Calculated properties

formula	system	functional	remark	surface segregation energy of an interstitial solute from bulk NiAl onto the AlN fracture surface (< 0 when bound) [eV]
interstitial F at the NiAl(110)/N-terminated wurtzite AlN(0001̄) coincidence interface	one solute atom per 0.93 nm², matched at 8:11 surface cells, rotated by 12.4°, AlN strained by 3.7% and -2.7%	DFT-r2SCAN	not checked against measurements; an idealized interface, with no sites tried inside the AlN; a lower, rearranged form on a fracture surface isn't counted; the conductor would break within itself first; includes a transfer of charge that parted faces wouldn't have	-2.73